First-principles data

compound; space group; theory; result
PbYb2S4; Pnma; r²SCAN+rVV10; "electron occupation of the 3p subshell per sulfur atom 4.6; occupied S 3p band center relative to the Fermi level -3.42 eV"
Sc₃SeS₃; I4₁32, No. 214; r2SCAN meta-GGA; "electron occupation of the 3d subshell per scandium atom 1.7; electron occupation of the 4p subshell per selenium atom 4.8; occupied Se 4p band center relative to the Fermi level -4.99 eV; electron occupation of the 3p subshell per sulfur atom 4.8; occupied S 3p band center relative to the Fermi level -4.29 eV"
lanthanum iridium germanide La₆Ir₃Ge; P2₁/m, No. 11; r2SCAN meta-GGA; "electron occupation of the 4s subshell per germanium atom 1.4; occupied Ge 4s band center relative to the Fermi level -7.72 eV; electron occupation of the 4p subshell per germanium atom 3.0; occupied Ge 4p band center relative to the Fermi level -1.42 eV"
cesium beryllium antimonide Cs₄BeSb₂; R3̄m, No. 166; r²SCAN+rVV10; "electron occupation of the 5p subshell per cesium atom 6.0; normalized first moment of the occupied Cs 5p projected density of states about the VBM -9.49 eV; electron occupation of the 5s subshell per antimony atom 1.6; normalized first moment of the occupied Sb 5s projected density of states about the VBM -7.71 eV; electron occupation of the 5p subshell per antimony atom 4.4; normalized first moment of the occupied Sb 5p projected density of states about the VBM -0.75 eV"
Mg2NiRhSb2; Ibam; r2SCAN meta-GGA; "electron occupation of the 3d subshell per nickel atom 9.0; occupied Ni 3d band center relative to the Fermi level -1.89 eV; electron occupation of the 4d subshell per rhodium atom 8.7; occupied Rh 4d band center relative to the Fermi level -2.78 eV; electron occupation of the 5s subshell per antimony atom 1.7; occupied Sb 5s band center relative to the Fermi level -10.10 eV"
thallium tin chloride TlSn₂Cl₅; I4/mcm, No. 140; r²SCAN+rVV10; "electron occupation of the 3p subshell per chlorine atom 5.4; normalized first moment of the occupied Cl 3p projected density of states about the VBM -2.29 eV"
Pd₇InBi₂ intermetallic; I4/mmm, No. 139; r2SCAN meta-GGA; "electron occupation of the 6s subshell per bismuth atom 1.7; occupied Bi 6s band center relative to the Fermi level -11.46 eV; electron occupation of the 6p subshell per bismuth atom 3.1; occupied Bi 6p band center relative to the Fermi level -3.64 eV"
bismuth ruthenium oxide Bi₄Ru₆O₁₉; P1, No. 1; r2SCAN meta-GGA; "electron occupation of the 2p subshell per oxygen atom 4.8; normalized first moment of the occupied O 2p projected density of states about the VBM -4.16 eV"
BaCoGe; C2/m; r2SCAN meta-GGA; "electron occupation of the 4p subshell per germanium atom 3.7; occupied Ge 4p band center relative to the Fermi level -2.27 eV"
HfRuPtAl intermetallic; I4̄m2, No. 119; r2SCAN meta-GGA; "electron occupation of the 3p subshell per aluminum atom 2.2; occupied Al 3p band center relative to the Fermi level -4.02 eV"
SrTe3; Pnma; r²SCAN+rVV10; "electron occupation of the 5s subshell per tellurium atom 1.9; normalized first moment of the occupied Te 5s projected density of states about the VBM -10.45 eV; electron occupation of the 5p subshell per tellurium atom 4.5; normalized first moment of the occupied Te 5p projected density of states about the VBM -2.00 eV"
V(SO4)F3; Pbcn; r²SCAN+rVV10; "electron occupation of the 3d subshell per vanadium atom 2.7; normalized first moment of the occupied V 3d projected density of states about the VBM -4.89 eV; electron occupation of the 3p subshell per sulfur atom 1.3; normalized first moment of the occupied S 3p projected density of states about the VBM -5.81 eV; electron occupation of the 2p subshell per oxygen atom 4.7; normalized first moment of the occupied O 2p projected density of states about the VBM -2.82 eV"
alpha-Hf₂O(PO₄)₂; C2/m, No. 12; r2SCAN meta-GGA; "electron occupation of the 5d subshell per hafnium atom 1.7; normalized first moment of the occupied Hf 5d projected density of states about the VBM -3.70 eV; electron occupation of the 3p subshell per phosphorus atom 1.0; normalized first moment of the occupied P 3p projected density of states about the VBM -5.15 eV; electron occupation of the 2p subshell per oxygen atom 5.0; normalized first moment of the occupied O 2p projected density of states about the VBM -2.75 eV"
sodium beryllium chloride Na₂BeCl₄; Pnma, No. 62; r2SCAN meta-GGA; "electron occupation of the 3p subshell per chlorine atom 5.5; normalized first moment of the occupied Cl 3p projected density of states about the VBM -1.10 eV"
Sm2Tc2O7; Fd-3m; r2SCAN meta-GGA; "electron occupation of the 5d subshell per samarium atom 1.2; normalized first moment of the occupied Sm 5d projected density of states about the VBM -4.44 eV; electron occupation of the 4d subshell per technetium atom 4.7; normalized first moment of the occupied Tc 4d projected density of states about the VBM -3.44 eV; electron occupation of the 2p subshell per oxygen atom 4.9; normalized first moment of the occupied O 2p projected density of states about the VBM -3.98 eV"
C₁₈H₈F₆N₂; P2₁/c, No. 14; r²SCAN+rVV10; "electron occupation of the 2p subshell per fluorine atom 5.1; normalized first moment of the occupied F 2p projected density of states about the VBM -5.74 eV"
Cr₂S₂BrCl; Pmm2, No. 25; r²SCAN+rVV10; "electron occupation of the 3d subshell per chromium atom 4.6; normalized first moment of the occupied Cr 3d projected density of states about the VBM -2.26 eV; electron occupation of the 3p subshell per sulfur atom 4.6; normalized first moment of the occupied S 3p projected density of states about the VBM -3.10 eV; electron occupation of the 4p subshell per bromine atom 5.3; normalized first moment of the occupied Br 4p projected density of states about the VBM -2.57 eV"
NiCu₆Au₅ intermetallic; Cmmm, No. 65; r2SCAN meta-GGA; "electron occupation of the 3d subshell per nickel atom 9.0; occupied Ni 3d band center relative to the Fermi level -1.17 eV; electron occupation of the 3d subshell per copper atom 9.8; occupied Cu 3d band center relative to the Fermi level -2.53 eV; electron occupation of the 5d subshell per gold atom 9.7; occupied Au 5d band center relative to the Fermi level -4.98 eV"
C12H5CrF10O2P; P-1; r²SCAN+rVV10; "electron occupation of the 3p subshell per phosphorus atom 2.7; normalized first moment of the occupied P 3p projected density of states about the VBM -4.89 eV; electron occupation of the 2p subshell per oxygen atom 4.5; normalized first moment of the occupied O 2p projected density of states about the VBM -5.97 eV; electron occupation of the 2p subshell per fluorine atom 5.0; normalized first moment of the occupied F 2p projected density of states about the VBM -7.08 eV"
TiRh intermetallic; Cmcm, No. 63; r2SCAN meta-GGA; "electron occupation of the 3d subshell per titanium atom 2.8; occupied Ti 3d band center relative to the Fermi level -2.70 eV; electron occupation of the 4d subshell per rhodium atom 8.3; occupied Rh 4d band center relative to the Fermi level -3.56 eV"
SnSiSe₃; P3̄1m, No. 162; r²SCAN+rVV10; "electron occupation of the 5s subshell per tin atom 1.7; occupied Sn 5s band center relative to the Fermi level -6.46 eV; electron occupation of the 5p subshell per tin atom 1.9; electron occupation of the 3p subshell per silicon atom 2.4; electron occupation of the 4p subshell per selenium atom 4.4; occupied Se 4p band center relative to the Fermi level -3.24 eV"
Sc₃ZrGe₂C₂; P3m1, No. 156; r2SCAN meta-GGA; "electron occupation of the 3d subshell per scandium atom 1.7; electron occupation of the 4d subshell per zirconium atom 2.9; electron occupation of the 4s subshell per germanium atom 1.6; occupied Ge 4s band center relative to the Fermi level -8.09 eV; electron occupation of the 4p subshell per germanium atom 2.9; occupied Ge 4p band center relative to the Fermi level -2.14 eV"
C₂₀H₁₈Br₄Cl₂I₂N₂O₂; P1̄, No. 2; r²SCAN+rVV10; "electron occupation of the 3p subshell per chlorine atom 5.0; normalized first moment of the occupied Cl 3p projected density of states about the VBM -3.74 eV"
C12H24N3O12Tb; R3; r²SCAN+rVV10; "electron occupation of the 2p subshell per nitrogen atom 3.7; normalized first moment of the occupied N 2p projected density of states about the VBM -4.72 eV; electron occupation of the 1s subshell per hydrogen atom 0.6; normalized first moment of the occupied H 1s projected density of states about the VBM -5.12 eV; electron occupation of the 5d subshell per terbium atom 1.1; normalized first moment of the occupied Tb 5d projected density of states about the VBM -3.42 eV"